Simulation summary

With PBEsol, we obtain for tetragonal TiRhIrAl (P4mm) a theoretical band gap E$_{g}$ of 0.00 eV.